Computed values

The (311) surface of FeGe2 (space group Fm-3m) was studied in DFT-r2SCAN, where its surface energy equals 0.81 J/m2.
The (20-21) surface of Ti2WB2C2 (space group P-6m2) was studied in DFT-r2SCAN, where its surface energy equals 2.84 J/m2.
Within DFT-PBEsol, Ca4MgCo(110) (space group F-43m, No. 216) (ISPIN = 1) is found to have a surface energy of 0.67 J/m2.
Within r2SCAN+rVV10, the (111) surface of MnTe (space group F-43m) (remark: may be polar) is found to have a surface energy of 0.58 J/m2.
Within r2SCAN+U, Ni2FeRuO6(10-14) (space group R3, No. 146) (remark: may be polar) is found to have a surface energy of 1.41 J/m2.
Within DFT-r2SCAN, the (001) surface of Ca2SiO4 (space group Pbam) (remark: perhaps lowered by a distortion) is found to have a surface energy of 0.33 J/m2.
Within r2SCAN+rVV10, Cu3In3Ga2P2S6(11-1) (space group Cm, No. 8) is found to have a surface energy of 0.72 J/m2.
Within DFT-r2SCAN, manganese ditelluride(111) (space group Fd-3m, No. 227) is found to have a surface energy of 0.36 J/m2.
Within r2SCAN+rVV10, Ru2SeS3(01-12) (space group R-3, No. 148) (remark: may be polar) is found to have a surface energy of 1.73 J/m2.
Within DFT-r2SCAN, IrCuZn3(110) (space group Cmmm, No. 65) is found to have a surface energy of 1.54 J/m2.
Within DFT-r2SCAN, Sm2MoMn3Si4(104) (space group P-4m2, No. 115) is found to have a surface energy of 1.57 J/m2.
Within DFT-r2SCAN, the (10-10) surface of Ba4BiFe5O13 (space group P63mc) is found to have a surface energy of 1.06 J/m2.